Computed values

r2SCAN run on caesium tribromide in R3̄m finished: elastic constant C11 = 8.08 GPa, elastic constant C12 = 6.75 GPa, elastic constant C13 = 5.68 GPa, elastic constant C33 = 9.17 GPa, elastic constant C44 = -0.53 GPa
MACE-MPA-0 (machine-learned potential) run on Cl₆In₂LaTl in R3 finished: elastic constant C11 = 15.35 GPa, elastic constant C12 = 16.41 GPa, elastic constant C13 = 9.07 GPa, elastic constant C33 = 13.13 GPa, elastic constant C44 = 2.53 GPa
PET-OMat-S (machine-learned potential) run on H₆Rb₃Tc in Fm3̄m finished: elastic constant C11 = 43.56 GPa, elastic constant C12 = 4.82 GPa, elastic constant C44 = -8.67 GPa
PET-OMAD-S (machine-learned potential) run on Ag2Se in Pn-3m finished: elastic constant C11 = 38.13 GPa, elastic constant C12 = 47.31 GPa, elastic constant C44 = -1.12 GPa
MACE-MPA-0 (machine-learned potential) run on Cr₂LaSi₂ in I4/mmm (remark: not the ground state; doubtful: it relaxed to a cell whose proportions differ from the given one's by over 8%) finished: elastic constant C11 = 96.99 GPa, elastic constant C12 = 53.28 GPa, elastic constant C13 = 79.11 GPa, elastic constant C33 = 168.4 GPa, elastic constant C44 = -423.1 GPa
PET-OMat-S (machine-learned potential) run on Mn₃PdSn₄Y₂ in P4̄m2, lattice fixed to that of Y₂PdMn₃Ga₄ (remark: doubtful: it relaxed to a cell whose proportions differ from the given one's by over 8%) finished: elastic constant C11 = 132.1 GPa, elastic constant C12 = 143.2 GPa, elastic constant C13 = 181.2 GPa, elastic constant C33 = 161.6 GPa, elastic constant C44 = 34.16 GPa
PET-OMat-S (machine-learned potential) run on HgPb₃SnTe₅ in R3m finished: elastic constant C11 = 26.63 GPa, elastic constant C12 = 53.39 GPa, elastic constant C13 = 25.89 GPa, elastic constant C33 = 40.08 GPa, elastic constant C44 = -29.51 GPa
HSEsol run on gupeiite (triiron silicide) (remark: doubtful: the run may have ended in a false, metastable or unconverged electronic or spin state) finished: elastic constant C11 = -95.85 GPa, elastic constant C12 = 382.5 GPa, elastic constant C44 = -215.8 GPa [expt.: C11 = 232 GPa (single crystal, 293 K, ultrasonic), C12 = 156.27 GPa (DO3), C44 = 135 GPa (single crystal, 293 K, ultrasonic)]